Calculated properties

HSE06 hybrid DFT predicts that the neutral V_La defect in CaMg2LaAg4 (R-3m) (32-site supercell) has a N(E) within ~0.4 eV of EF of 0.457 states/eV per atom.

DFT-LDA gives the neutral Mo_Te defect in Mo2S3Te (C2/m) (24-site supercell) a total spin moment ms of the cell of 2 μB and a largest local spin magnetic moment μ_spin of 2.079 μB.

PET-OMat-S (machine-learned potential) gives Cu4Zn2SnGeSeS3Te4 (Cm) a transverse sound velocity vt of the polycrystalline aggregate of 2.086 km/s and a ΘD (elastic) of 239.3 K.

SevenNet-0 (machine-learned potential) predicts that Ta4Al2CN (P-3m1) has a cell volume per atom of 14.3 Å^3/atom.

MACE-MPA-0 (machine-learned potential) predicts that the neutral N_i defect in CaFe4Al8 (C2/m) (26-atom supercell, referenced to the pure elements) has a defect formation enthalpy ΔHf of -0.43 eV.

r2SCAN+rVV10 predicts that a neutral La-on-In antisite in La3Rh2CuIn3 (P31m) (27-atom cell, from the pure elements) (remark: doubtful: it includes the strain energy of another functional's geometry) has a defect formation enthalpy ΔHf of 0.68 eV.

DFT-LDA predicts that the neutral Cd_Te defect (next to 2 Cd and 4 Pb) in PbCdSTe (Pmm2) (32-atom supercell, referenced to the pure elements) (remark: doubtful: it includes the strain energy of another functional's geometry) has a defect formation enthalpy ΔHf of 1.15 eV.

DFT (PBEsol) predicts that the Na_Ba defect (8-fold site) in Ba3Sn2O7 (P2/m) (1/6 substitution) (remark: doubtful: it relaxed to a cell whose proportions differ from the given one's by over 8%) has a total spin moment ms of the cell of 1 μB and a largest local spin magnetic moment μ_spin of 0.201 μB.

r2SCAN meta-GGA predicts that Sn6B3O9Br2Cl (R3) has a conduction-band effective mass of 0.88 m_0.

vdW-DF-C09 predicts that the (110) surface of Sr3YZn4 (P4/mmm) (7.9 Å film) (remark: doubtful: it includes the strain energy of another functional's geometry) has a surface energy σ of 1.08 J/m2.

r2SCAN meta-GGA predicts that a (110) film of MgYAuAg (about 7 Å thick, with Cu for the outermost Ag) has a work function of 3.29 eV.

DFT (PBEsol) gives Ca8PdAu5Zn2 (Fmm2) a ΔHf of -0.63 eV/atom.

BEEF-vdW predicts that the (0 1 0) surface plane of Ca3Pd2Sn3 (C2/m) (9.2 Å slab) (remark: doubtful: it includes the strain energy of another functional's geometry) has a surface energy σ of 0.87 J/m2.

r2SCAN meta-GGA predicts that the (10-10) surface plane of Zr3IrGa5 (P-62m) (23.0 Å slab) has a N(E) within ~0.2 eV of EF of 0.338 states/eV per atom.

HSE06 hybrid DFT predicts that Cu3VSe2Te2 (Cmm2) has a theoretical largest energy gap near the Fermi level of 1.269 eV and a theoretical occupied-unoccupied gap of 1.269 eV.

r2SCAN+rVV10 predicts that RaAs2O6 (P-31m) has a conduction-band effective mass of 0.40 m_0.

PET-MAD-S 1.6 (machine-learned potential) gives the As_Se defect (site 1 of 5) in Hf2Pt3Se5Te5 (Cm) (1/10 substitution) (remark: doubtful: it includes the strain energy of another functional's geometry) an energy of substitution of 0.41 eV.

HSE06 hybrid DFT predicts that W8Ge2GaSi13 (Cm) (middle pair) has a N(E) within ~0.4 eV of EF of 0.163 states/eV per atom.

HISS predicts that a (001)-cut slab of FeCoNi (ca. 11 Å thick, in the ordered crystal's own setting) (remark: doubtful: the cells may be in different spin or electronic states, so their differences needn't come from the stated change) has a work function of 4.06 eV.

HSE03 predicts that the (1 1 0) surface plane of Ta2WCu (P4/mmm) (6.9 Å slab) has a work function of 4.80 eV.

HSE06 hybrid DFT predicts that the neutral Rh_i defect in Mg2RhGa (P63/mmc) (32-site supercell) has a N(E) within ~0.4 eV of EF of 0.346 states/eV per atom.

rVV10 gives the Nb_Mo defect in Ti2WMoTe8 (Pmm2) (1/4 substitution) an energy of substitution of -0.69 eV.

r2SCAN+D3(BJ) gives the neutral V_Se defect in Hf2ZrS3Se3 (P31m) (27-site supercell) a mean radial shift ⟨Δr⟩ of the defect's first neighbours (negative if inward) of 0.314 Å and a maximum host-atom displacement of 0.318 Å.

r2SCAN meta-GGA gives a neutral Cu interstitial in SnGe (P-6m2) (36-atom cell) a maximum host-atom displacement of 0.137 Å.